DFT results

Calculations on the conversion of aqueous [La(C₂H₄NO₂)(H₂O)₈]²⁺ to [La(C₂H₄NO₂)₂(H₂O)₅]⁺ with uptake of one C₂H₄NO₂⁻ and loss of 3 H₂O (ligand, in any protonation state: glycinate) with r2SCAN-D4/SMD//B3LYP-D4 with 12 explicit outer waters (remark: the same calculation in ωB97M-V/SMD missed its lab check; the method's mean absolute error on like measurements is 2.9 log units) yield a binding constant expressed as log10 K at 25 °C of 1.5.